{"compound": "La2Cu2Al", "space_group": "C2/c", "method": "r2SCAN", "bulk modulus [GPa]": 62}
{"compound": "Fe2IrGa", "space_group": "F-43m", "method": "r2SCAN", "bulk modulus [GPa]": 198}
{"compound": "orthorhombic nickel arsenate", "method": "r2SCAN+U", "bulk modulus [GPa]": 151}
{"compound": "Nb3S2", "space_group": "Pnma", "method": "r2SCAN+rVV10", "bulk modulus [GPa]": 177}
{"compound": "cesium metavanadate", "space_group": "Pbcm", "method": "r2SCAN+rVV10", "bulk modulus [GPa]": 30, "lab value": "bulk modulus = 62.9 GPa (single crystal, linear P-V fit, diamond-anvil single-crystal XRD)"}
{"compound": "Ir3Si", "space_group": "I4/mcm", "method": "PBEsol", "bulk modulus [GPa]": 329}
{"compound": "Ni2In3", "space_group": "P-3m1", "method": "r2SCAN", "bulk modulus [GPa]": 110}
{"compound": "BaMg2Sb2", "space_group": "P-3m1", "method": "r2SCAN", "bulk modulus [GPa]": 40}
{"compound": "spinel magnesium cobaltite", "method": "r2SCAN", "bulk modulus [GPa]": 215}
{"compound": "ordered Hg0.5Zn0.5Se", "space_group": "R3m", "method": "r2SCAN+rVV10", "bulk modulus [GPa]": 59}
{"compound": "Sr3InP3", "space_group": "Pnma", "method": "r2SCAN+rVV10", "bulk modulus [GPa]": 46}
{"compound": "RbMg4P3", "space_group": "R-3m", "method": "r2SCAN+rVV10", "bulk modulus [GPa]": 45}
{"compound": "hafnium nitride", "space_group": "P63/mmc", "method": "r2SCAN", "bulk modulus [GPa]": 274, "lab value": "HfN (Fm-3m): bulk modulus = 260 GPa"}
{"compound": "stillwellite-type PrGeBO5", "space_group": "P31", "method": "r2SCAN+rVV10", "bulk modulus [GPa]": 151}
{"compound": "Ca2AsI", "space_group": "R-3m", "method": "r2SCAN+rVV10", "bulk modulus [GPa]": 36}
{"compound": "Ba2SrSn2O7", "space_group": "I4/mmm", "method": "r2SCAN", "bulk modulus [GPa]": 127}
{"compound": "Cu4HfSe4", "space_group": "I-42m", "method": "r2SCAN", "bulk modulus [GPa]": 66}
{"compound": "aluminum monoselenide", "space_group": "P-6m2", "method": "r2SCAN+rVV10", "bulk modulus [GPa]": 31}
{"compound": "Hf2AsTe2", "space_group": "R-3m", "method": "r2SCAN+rVV10", "bulk modulus [GPa]": 43}
{"compound": "24R-silicon carbide", "method": "r2SCAN+rVV10", "bulk modulus [GPa]": 230, "lab value": "SiC (phase not stated): bulk modulus = 226 GPa (ceramic, ultrasonic pulse-echo)"}
{"compound": "gallium antimonide", "method": "r2SCAN", "bulk modulus [GPa]": 53, "lab value": "bulk modulus = 56 GPa (polycrystal, 298 K)"}
{"compound": "Ba4InSbO8", "space_group": "Cmmm", "method": "r2SCAN", "bulk modulus [GPa]": 105}
{"compound": "MgCd2S3", "space_group": "Imm2", "method": "r2SCAN+rVV10", "bulk modulus [GPa]": 62}
{"compound": "Nd4Ni3MnO12", "space_group": "P-1", "method": "r2SCAN+U", "bulk modulus [GPa]": 173}